First-principles data

Calculations on h-FeScO₃ with HSE06 hybrid DFT yield a computed minimum vertical gap between the valence and conduction bands of 3.03 eV.
Calculations on hexagonal La₂Zn₆Si₃ (P-62m, #189) with r2SCAN meta-GGA yield an elastic shear modulus of 62.3 GPa, a modulus of elasticity in tension of 151 GPa, a Poisson's ratio of 0.21, a mass density of 6.14 g/cm³, a bulk modulus B of 86.5 GPa and a universal elastic anisotropy (AU) of 0.02.
With r2SCAN+rVV10 shifted to the HSE06 gap, we obtain for orthorhombic FrLaMnSe₃ (Cmcm, #63) a refractive index along the a axis at 589 nm of 2.40, a nb(589 nm) of 2.22 and a refractive index along the c axis at 589 nm of 2.43.
With r2SCAN meta-GGA, we obtain for cubic HfFeCoSn (F-43m, #216) a CIE 1976 lightness of 71, an a* coordinate in CIELAB color space of 2, a CIELAB b* of -3 and a CIELAB chroma C* of 3.